Calculated properties

Calculations on aluminum tin telluride (Al2SnTe) (space group I-42d, #122) with r2SCAN+rVV10 yield an elastic constant C11 of 71.6 GPa, an elastic constant C12 of 37.7 GPa, an elastic constant C13 of 35.8 GPa, an elastic constant C33 of 73.1 GPa, an elastic constant C44 of 33.1 GPa and an elastic constant C66 of 35.2 GPa.
Calculations on platinum indium germanide (PtInGe) (space group P4/nmm, #129) with r2SCAN meta-GGA yield an elastic constant C11 of 151 GPa, an elastic constant C12 of 103 GPa, an elastic constant C13 of 96.3 GPa, an elastic constant C33 of 150 GPa, an elastic constant C44 of 32.7 GPa and an elastic constant C66 of 28.3 GPa.
Calculations on Ba2InAlO5 (space group Imma) with r2SCAN meta-GGA yield an elastic constant C11 of 231 GPa, an elastic constant C12 of 59.2 GPa, an elastic constant C13 of 75.5 GPa, an elastic constant C22 of 157 GPa, an elastic constant C23 of 85.0 GPa and an elastic constant C33 of 216 GPa.
Calculations on titanium nickel boride (Ti2NiB2) (space group Cmmm, #65) with r2SCAN meta-GGA yield an elastic constant C11 of 467 GPa, an elastic constant C12 of 73.0 GPa, an elastic constant C13 of 138 GPa, an elastic constant C22 of 409 GPa, an elastic constant C23 of 135 GPa and an elastic constant C33 of 356 GPa.
Calculations on lead magnesium fluoride (PbMgF6) (space group R-3, #148) with r2SCAN meta-GGA yield an elastic constant C15 of -3.6 GPa.
Calculations on La4AsNSe2 (space group P2/m, #10) with r2SCAN+rVV10 yield an elastic constant C11 of 139 GPa, an elastic constant C12 of 47.4 GPa, an elastic constant C13 of 61.0 GPa, an elastic constant C22 of 136 GPa, an elastic constant C23 of 61.6 GPa and an elastic constant C33 of 127 GPa.
Calculations on platinum hafnium silicide (Pt2HfSi) (space group Cmcm, #63) with r2SCAN meta-GGA yield an elastic constant C44 of 75.6 GPa, an elastic constant C55 of 101 GPa and an elastic constant C66 of 69.4 GPa.
Calculations on thulium nickel silicide (Tm2Ni3Si5) (space group Ibam, #72) with r2SCAN meta-GGA yield an elastic constant C44 of 99.2 GPa, an elastic constant C55 of 81.6 GPa and an elastic constant C66 of 104 GPa.